DFT results

Rh5Hf4Sc (space group #123) by r²SCAN+SOC (remark: doubtful: it includes the strain energy of another functional's geometry) -> enthalpy of formation -0.93 eV/atom